DFT results

Formula & Symmetry & System & Theory & Net spin on the atom (in its Voronoi cell) [electrons] & Net p spin on the atom (in its PAW sphere) [electrons] & Net d spin on the atom (in its PAW sphere) [electrons] \\
\hline
diamond cubic Si & Fd$\bar{3}$m & C–Co defect pair (C$_{\mathrm{Si}}$–Co$_{\mathrm{i}}$), charge 0, spin 1/2, about C2v symmetry, nucleus: Si with 1 C at 1.99 Å, 1 Co at 2.37 Å and 3 Si at 2.44 to 2.46 Å, 2.37 Å from the atom with the most spin, mean of 2 alike & HSE06 & 0.001 & 0.009 & -0.006 \\